Crystal  System  Functional  Remark  Areal density of contacts from the film's O to the electrode's Mo [per nm²]  Shortest length of contacts from the film's O to the electrode's Mo [Å]  Mean length of contacts from the film's O to the electrode's Mo [Å]  Areal density of contacts from the film's Hf to the electrode's Mo [per nm²]  Shortest length of contacts from the film's Hf to the electrode's Mo [Å]  Mean length of contacts from the film's Hf to the electrode's Mo [Å]
a shorted capacitor of polar (Pca21) Hf0.5Zr0.5O2 (001) between Mo(110) electrodes  8 cation planes thick, ordered alloy, bcc Mo strained to fit the film, abrupt single-domain model, polarization counted from cubic fluorite, with Nb in place of all the outermost cations and 1/2 O added for each outermost cation at its top interface, polarized away from the top interface, at the interface that the polarization points toward  r2SCAN+rVV10  not checked against measurements; the film reconstructed here  11.4  2.09  2.17  13.9  2.80  3.29